Computed values

Formula & Symmetry & Theory & Distance to the next valence band [eV] \\
\hline
TlMgSbCl₆ & P312 & r²SCAN+rVV10 & 1.22 \\
RbLiWO₄ & Cc & r2SCAN meta-GGA & 0.00 \\
Sc6MoO12 & R-3 & r2SCAN meta-GGA & 0.12 \\
K₂Tc₃S₆ & C2/c & r2SCAN meta-GGA & 0.02 \\
Rb2NaInP2 & Ibam & r²SCAN+rVV10 & 0.08 \\
C₁₁H₉Cl₂N₃O₄ & P1̄ & r²SCAN+rVV10 & 0.05 \\
K₃PaSn₂S₆ & C2/m & r²SCAN+rVV10 & 0.64 \\
C₇H₉NO₃ & P2₁2₁2₁ & r²SCAN+rVV10 & 0.00 \\
Rb2Cd5As4 & Cmcm & r²SCAN+rVV10 & 0.00 \\
KAgBr₄ & C2/c & r²SCAN+rVV10 & 0.00 \\
Tl3TaSe4 & I-43m & r²SCAN+rVV10 & 0.21 \\
marcasite-type iron diphosphide & - & r2SCAN meta-GGA & 0.00 \\
AcGaF6 & R-3m & r2SCAN meta-GGA & 0.43 \\
C₇H₅BrO₂ & C2/c & r²SCAN+rVV10 & 0.00 \\
KAs₄O₆Cl & P6/mmm & r²SCAN+rVV10 & 0.18 \\
silver tetrathioarsenate (Ag₃AsS₄) & I4̄2m & r2SCAN meta-GGA & 0.00 \\